Calculated properties

Pt (space group Fm-3m), W on Pt's site at the coherent twin boundary on (111) / DFT-r2SCAN (remark: this method missed its lab check; the reference site may not be converged) / Δγ per 1% of sites (dilute random solution estimate) -3.3 mJ/m²
iridium (space group Fm-3m, No. 225), rhenium on an iridium site at a coherent twin boundary (CTB) on (111) / DFT-r2SCAN (remark: this method missed its lab check; the reference site may not be converged) / Δγ per 1% of sites (dilute random solution estimate) -7.3 mJ/m²
Cu (space group Fm-3m), Rh on Cu's site at the coherent twin boundary on (111) / DFT-r2SCAN (remark: this method missed its lab check) / Δγ per 1% of sites (dilute random solution estimate) 0.7 mJ/m²
elemental ruthenium (space group P63/mmc, No. 194), substitutional Sc solute on the Ru site at the (0001) growth fault (I1) / DFT-r2SCAN (remark: this method missed its lab check; the reference site may not be converged) / Δγ per 1% of sites (dilute random solution estimate) -17.7 mJ/m²
aluminium (space group Fm-3m, No. 225), V replacing Al at the coherent twin interface with (111) twin plane / DFT-r2SCAN (remark: this method missed its lab check; the reference site may not be converged) / Δγ per 1% of sites (dilute random solution estimate) 6.8 mJ/m²
gold (space group Fm-3m, No. 225), Pd_Au at the (111) intrinsic stacking fault / r²SCAN (VASP) (remark: this method missed its lab check) / Δγ per 1% of sites (dilute random solution estimate) 3.0 mJ/m²
elemental rhodium (space group Fm-3m, No. 225), titanium on a rhodium site at a coherent twin boundary (CTB) on (111) / DFT-r2SCAN (remark: this method missed its lab check) / Δγ per 1% of sites (dilute random solution estimate) -8.4 mJ/m²